Calculated properties

orthorhombic Cs2S4VZn (Fddd, no. 70); r2SCAN+rVV10; magnetic moment 0.00 Bohr magnetons per atom
MnSO4 (P-1); r2SCAN+U shifted to the HSE06 gap; 589 nm refractive index along an indicatrix axis inclined at 31° to b 1.63; refractive index (589 nm, 46° from c) 1.66; principal refractive index at 589 nm (11° from a) 1.67
MgZrIr2 (Fm-3m); DFT (r2SCAN); Mg–Ir nearest-neighbor distance 2.76 Å; Zr–Ir nearest-neighbor distance 2.76 Å
tetragonal CuIn3La12 (P4/mmm, no. 123); DFT (r2SCAN); La 5d orbital occupancy per atom 2.3; centre of gravity of the occupied La 5d states with respect to the Fermi energy -1.02 eV; La 4f orbital occupancy per atom 0.1; centre of gravity of the occupied La 4f states with respect to the Fermi energy -0.75 eV; Cu 3d orbital occupancy per atom 9.7; centre of gravity of the occupied Cu 3d states with respect to the Fermi energy -2.43 eV